We ran LDA on silicon(IV) sulfide (SiS$_{2}$) in Pa$\bar{3}$ and found that its relative energy E$_{rel}$ (reference: P6322 structure) is 55.80 meV per atom.